compound, method, valence offset (film less substrate) [eV], conduction offset (film less substrate) [eV]
rhombohedral calcium hexafluoroplatinate (01-12)/chalcopyrite silver aluminum telluride (101) stack, r2SCAN+rVV10 with HSE06 band edges, -3.07, -0.39